First-principles data

Ba$_{2}$SiTe$_{2}$S$_{2}$ (space group P2$_{1}$/m) (T = 300 K) was studied in r2SCAN+rVV10, where its a-axis κ$_{ph}$ within one 100 nm crystallite equals 0.84 W/(m K), its lattice thermal conductivity along the b axis within a single 100 nm grain equals 1.5 W/(m K) and its κ$_{L}$ along c in a single 100 nm grain equals 0.92 W/(m K).
Ga2Te3 (space group Imm2) (at 600 K) was studied in r2SCAN+rVV10, where its a-axis κ$_{ph}$ within one 100 nm crystallite equals 2.4 W/(m K), its lattice thermal conductivity along the b axis within a single 100 nm grain equals 1.1 W/(m K) and its κ$_{L}$ along c in a single 100 nm grain equals 0.95 W/(m K).
Within r2SCAN, platinum phosphide (PtP$_{2}$) (space group Pnnm) (T = 600 K) is found to have an a-axis κ$_{ph}$ within one 100 nm crystallite of 13 W/(m K), a lattice thermal conductivity along the b axis within a single 100 nm grain of 15 W/(m K) and a κ$_{L}$ along c in a single 100 nm grain of 21 W/(m K).
zinc vanadium nitride (Zn$_{2}$VN$_{3}$) (space group Cmc2$_{1}$) (T = 300 K) was studied in r2SCAN, where its a-axis κ$_{ph}$ within one 100 nm crystallite equals 8.5 W/(m K), its lattice thermal conductivity along the b axis within a single 100 nm grain equals 8.8 W/(m K) and its κ$_{L}$ along c in a single 100 nm grain equals 10 W/(m K).
Within r2SCAN, BaSiTeO$_{6}$ (space group P312) (T = 300 K) is found to have an a-axis κ$_{ph}$ within one 100 nm crystallite of 7.5 W/(m K), a lattice thermal conductivity along the b axis within a single 100 nm grain of 7.5 W/(m K) and a κ$_{L}$ along c in a single 100 nm grain of 3.1 W/(m K).
Within r2SCAN+rVV10, Se$_{2}$S (space group C2) (T = 300 K) is found to have an a-axis κ$_{ph}$ within one 100 nm crystallite of 0.78 W/(m K), a lattice thermal conductivity along the b axis within a single 100 nm grain of 0.60 W/(m K) and a κ$_{L}$ along c in a single 100 nm grain of 3.1 W/(m K).
Within r2SCAN+U, BiCr$_{3}$(BO$_{3}$)$_{4}$ (space group R32) (T = 600 K) is found to have an a-axis κ$_{ph}$ within one 100 nm crystallite of 3.9 W/(m K), a lattice thermal conductivity along the b axis within a single 100 nm grain of 3.9 W/(m K) and a κ$_{L}$ along c in a single 100 nm grain of 3.7 W/(m K).
strontium calcium antimonide (SrCa$_{2}$Sb$_{2}$) (space group P$\bar{3}$m1) (T = 600 K) was studied in r2SCAN+rVV10, where its a-axis κ$_{ph}$ within one 100 nm crystallite equals 1.1 W/(m K), its lattice thermal conductivity along the b axis within a single 100 nm grain equals 1.1 W/(m K) and its κ$_{L}$ along c in a single 100 nm grain equals 1.3 W/(m K).
Within r2SCAN, LaPN$_{2}$ (space group C2/c) (T = 300 K) is found to have an a-axis κ$_{ph}$ within one 100 nm crystallite of 3.7 W/(m K), a lattice thermal conductivity along the b axis within a single 100 nm grain of 3.1 W/(m K) and a κ$_{L}$ along c in a single 100 nm grain of 3.9 W/(m K).
CaFe2O4-type BaDy$_{2}$S$_{4}$ (T = 600 K) was studied in r2SCAN+rVV10, where its a-axis κ$_{ph}$ within one 100 nm crystallite equals 1.0 W/(m K), its lattice thermal conductivity along the b axis within a single 100 nm grain equals 2.1 W/(m K) and its κ$_{L}$ along c in a single 100 nm grain equals 1.1 W/(m K).
Within r2SCAN+U, MnFe(PO$_{4}$)$_{2}$ (space group Pmn2$_{1}$) (T = 600 K) is found to have an a-axis κ$_{ph}$ within one 100 nm crystallite of 2.5 W/(m K), a lattice thermal conductivity along the b axis within a single 100 nm grain of 2.0 W/(m K) and a κ$_{L}$ along c in a single 100 nm grain of 2.0 W/(m K).
barium manganese titanium oxide (Ba$_{2}$MnTiO$_{6}$) (space group R$\bar{3}$m) (T = 600 K) was studied in r2SCAN+U, where its a-axis κ$_{ph}$ within one 100 nm crystallite equals 2.4 W/(m K), its lattice thermal conductivity along the b axis within a single 100 nm grain equals 2.4 W/(m K) and its κ$_{L}$ along c in a single 100 nm grain equals 2.8 W/(m K).
B$_{6}$O (space group R$\bar{3}$m) (T = 600 K) was studied in r2SCAN, where its a-axis κ$_{ph}$ within one 100 nm crystallite equals 38 W/(m K), its lattice thermal conductivity along the b axis within a single 100 nm grain equals 38 W/(m K) and its κ$_{L}$ along c in a single 100 nm grain equals 29 W/(m K).
Within r2SCAN+rVV10, MgAl2Se2S2 (space group R-3m) (at 600 K) is found to have an a-axis κ$_{ph}$ within one 100 nm crystallite of 7.2 W/(m K), a lattice thermal conductivity along the b axis within a single 100 nm grain of 7.2 W/(m K) and a κ$_{L}$ along c in a single 100 nm grain of 0.69 W/(m K).
orthorhombic Sr$_{2}$Ge (T = 300 K) was studied in r2SCAN, where its a-axis κ$_{ph}$ within one 100 nm crystallite equals 0.98 W/(m K), its lattice thermal conductivity along the b axis within a single 100 nm grain equals 1.0 W/(m K) and its κ$_{L}$ along c in a single 100 nm grain equals 1.1 W/(m K).
Within r2SCAN, AgZn2GaSe4 (space group Pm) (at 300 K) is found to have an a-axis κ$_{ph}$ within one 100 nm crystallite of 0.87 W/(m K), a lattice thermal conductivity along the b axis within a single 100 nm grain of 1.8 W/(m K) and a κ$_{L}$ along c in a single 100 nm grain of 1.1 W/(m K).
Within r2SCAN+rVV10, WMoSe$_{3}$S (space group P$\bar{6}$m2) (T = 600 K) is found to have an a-axis κ$_{ph}$ within one 100 nm crystallite of 18 W/(m K), a lattice thermal conductivity along the b axis within a single 100 nm grain of 18 W/(m K) and a κ$_{L}$ along c in a single 100 nm grain of 0.34 W/(m K).
MgCd4O5 (space group I-4) (at 300 K) was studied in r2SCAN, where its a-axis κ$_{ph}$ within one 100 nm crystallite equals 4.2 W/(m K), its lattice thermal conductivity along the b axis within a single 100 nm grain equals 4.2 W/(m K) and its κ$_{L}$ along c in a single 100 nm grain equals 3.8 W/(m K).
Ga5P3Se3 (space group Pmm2) (at 600 K) was studied in r2SCAN, where its a-axis κ$_{ph}$ within one 100 nm crystallite equals 5.1 W/(m K), its lattice thermal conductivity along the b axis within a single 100 nm grain equals 2.0 W/(m K) and its κ$_{L}$ along c in a single 100 nm grain equals 2.6 W/(m K).
Within r2SCAN, Y5Ge4 (space group Cmce) (at 600 K) (remark: metallic, and in good metals electrons carry most of the heat; by r2SCAN, their part is 6.7 W/(m K) at 300 K; the lattice part leaves out scattering by electrons, so may be too high) is found to have an a-axis κ$_{ph}$ within one 100 nm crystallite of 1.1 W/(m K), a lattice thermal conductivity along the b axis within a single 100 nm grain of 1.1 W/(m K) and a κ$_{L}$ along c in a single 100 nm grain of 1.2 W/(m K).
Within r2SCAN+rVV10, silver manganese tin telluride (Ag$_{2}$MnSnTe$_{4}$) (space group I$\bar{4}$2m) (T = 300 K) is found to have an a-axis κ$_{ph}$ within one 100 nm crystallite of 0.78 W/(m K), a lattice thermal conductivity along the b axis within a single 100 nm grain of 0.78 W/(m K) and a κ$_{L}$ along c in a single 100 nm grain of 0.61 W/(m K).
Within r2SCAN+U, inverse spinel NiMn$_{2}$O$_{4}$ (space group Imma) (T = 600 K) is found to have an a-axis κ$_{ph}$ within one 100 nm crystallite of 7.5 W/(m K), a lattice thermal conductivity along the b axis within a single 100 nm grain of 5.4 W/(m K) and a κ$_{L}$ along c in a single 100 nm grain of 5.5 W/(m K).
barium yttrium fluoride (Ba$_{3}$Y$_{2}$F$_{12}$) (space group P4/mbm) (T = 300 K) was studied in r2SCAN, where its a-axis κ$_{ph}$ within one 100 nm crystallite equals 0.94 W/(m K), its lattice thermal conductivity along the b axis within a single 100 nm grain equals 0.94 W/(m K) and its κ$_{L}$ along c in a single 100 nm grain equals 1.2 W/(m K).
La2Ni2O5 (space group P42/m) (at 600 K) was studied in r2SCAN+U, where its a-axis κ$_{ph}$ within one 100 nm crystallite equals 2.9 W/(m K), its lattice thermal conductivity along the b axis within a single 100 nm grain equals 2.9 W/(m K) and its κ$_{L}$ along c in a single 100 nm grain equals 5.0 W/(m K).